aqueous [Si(H$_3$SiO$_4$)(OH)$_3$] complex, tetrahedral, singlet, ligand bound by 1 O, protonated at O ×3; ligand, in any protonation state: silicate by ωB97M-V/SMD//B3LYP-D4 with no outer waters => Wiberg bond order from Si to the ligand's O 0.71, lowest Wiberg bond order from Si to hydroxide 0.75, highest Wiberg bond order from Si to hydroxide 0.76